First-principles data

CoNi2Cu3Sn6 in #156 by MACE-MPA-0 (machine-learned potential) → c44 47.82 GPa, Poisson's ratio (Voigt–Reuss–Hill average) 0.327, longitudinal acoustic velocity (polycrystalline average) 4.092 km s⁻¹, shear sound speed (polycrystalline) 2.076 km s⁻¹, Debye temperature from elastic constants 262.9 K